Si₃CO₈ (space group C2, monoclinic) by DFT-PBEsol (remark: doubtful) => harmonic mean of the directional hole effective masses 5.546 m0
Ba₂Bi (space group I4/mmm, tetragonal), Pb substituting for Bi, 1 out of 10 by rev-vdW-DF2 (remark: doubtful: the average over energy may be far from the value at the Fermi level itself, and can even change the other way) => density of electronic states g(E) within roughly 0.4 eV on either side of the Fermi level 0.571 states/eV per atom
Ca₃Nb₃Ir₆Al₂Zn (space group F222, orthorhombic) by DFT-PBEsol => density of electronic states g(E) within roughly 0.4 eV on either side of the Fermi level 0.667 states/eV per atom, ΔE_mix vs. I4̄m2 CaNbIr₂Al and I4̄m2 CaNbIr₂Zn -5.358 meV/atom
IrCuB (space group Fdd2), (100) surface, 8.6 Å film by DFT-r2SCAN => E_surf 2.14 J m⁻²
HfZr4Ag (space group P4/mmm), neutral Hf vacancy, 24-atom cell by DFT-HSE06 => density of electronic states g(E) within roughly 0.4 eV on either side of the Fermi level 0.887 states/eV per atom
Ta₃WS₇Se (space group Cm, monoclinic), neutral native S interstitial, cell size N_atoms = 36 by rev-vdW-DF2 => density of electronic states g(E) within roughly 0.4 eV on either side of the Fermi level 0.494 states/eV per atom
Ni₅Al (0 1 0) (space group Pmmn, orthorhombic), 11.1 Å thick film by TM => magnetization M 0.33 μB per atom
AgHg2GaSe2S2 (space group Fmm2) by DFT-r2SCAN => calculated density 6.536 g/cc, average nearest-neighbor distance ⟨d_NN⟩ 2.433 Å, a-axis length 8.412 Å, cell length b 8.456 Å, c lattice constant 11.44 Å, average distance between Se and its 4 nearest neighbours 2.600 Å
Ba₂Au₂Al₆Si₃ (space group I4mm, tetragonal), Fe substituting for Al (next to 1 Al and 4 Au), 1 out of 12 by DFT-PBEsol => substitution energy E_sub 1.93 eV
Al₇P₆As (space group Imm2, orthorhombic), neutral vacancy on the P sublattice (site 1 of 3), cell size N_atoms = 28 by DFT-HSE06 => theoretical electronic gap between occupied and empty levels 0.000 eV
CuSO4, Cl substituting for O (1-fold site) in a sheet, 1 in 16 by r2SCAN+D3(BJ)-ATM (remark: not the ground state; doubtful) => workfunction 6.23 eV
Ti₂As (space group P31m, trigonal), Zr substituting for Ti (12-fold site), 1 out of 18 by DFT-r2SCAN => density of electronic states g(E) within roughly 0.4 eV on either side of the Fermi level 0.888 states/eV per atom
Mg₂C₃ (magnesium sesquicarbide) (space group C2/m, monoclinic), Cd substituting for Mg, 1 out of 24 by DFT-HSE06 => substitution energy E_sub 2.18 eV
Ag2Zn4AlGaSe8 (space group Amm2) by DFT-HSE06 => harmonic mean of the directional hole effective masses 0.378 m0, ΔE_mix vs. I4̄2m AgZn₂AlSe₄ and I4̄2m AgZn₂GaSe₄ 0.066 meV/atom
TaPt₂Se₃Te₃ (0 1 0) (space group Cm, monoclinic), 5.8 Å thick film by DFT-r2SCAN => density of electronic states g(E) within roughly 0.2 eV on either side of the Fermi level 0.438 states/eV per atom
Sb₄Te₃ (space group R3̄m, rhombohedral), Ag substituting for Sb (3-fold site), 1 out of 16 by MACE-MPA-0 (machine-learned potential) => substitution energy E_sub 0.63 eV